isolated H adatom on clean anatase TiO2(101); PBEsol (remark: the same calculation in r2SCAN+rVV10 missed its lab check on barriers); surface migration energy by the hopping mechanism, easiest direction 0.573 eV; adatom migration barrier for hopping in the second most favourable direction 1.137 eV
Pt single adatom on one-layer MoS2, 1.5% biaxial stretch; rev-vdW-DF2 (remark: the same calculation in r2SCAN+rVV10 missed its lab check on barriers); surface migration energy by the hopping mechanism, easiest direction 0.629 eV
a single Al adatom on Cu(111) under 1.5% of biaxial compression; r2SCAN+rVV10 (remark: not checked against measurements); surface migration energy by the hopping mechanism, easiest direction 0.047 eV
individual Mn atom on the (100) surface of Rh; PBEsol (remark: the same calculation in r2SCAN+rVV10 missed its lab check on barriers); surface migration energy by the hopping mechanism, easiest direction 0.710 eV
isolated Pt(ads) on biaxially strained Ti(0001) (ε = −3%, compressive); PBEsol (remark: not checked against measurements; probably depends on the cell's size; the program warned about an electronic state; the clean slab's structure differs between functionals); surface migration energy by the hopping mechanism, easiest direction 0.271 eV
single Au adatom on monolayer h-BN under 3% of biaxial tension; r2SCAN+rVV10 (remark: this method missed its lab check on barriers); surface migration energy by the hopping mechanism, easiest direction 0.097 eV
individual B atom on the (0001) surface of Hf; r2SCAN+rVV10 (remark: this method missed its lab check on barriers; the slab's magnetism may be an artefact); surface migration energy by the hopping mechanism, easiest direction 0.601 eV
a single Sb adatom on bare InAs(110); HSE06//r2SCAN+rVV10 (remark: the same calculation in r2SCAN+rVV10 missed its lab check on barriers); surface migration energy by the hopping mechanism, easiest direction 0.334 eV; adatom migration barrier for hopping in the second most favourable direction 1.015 eV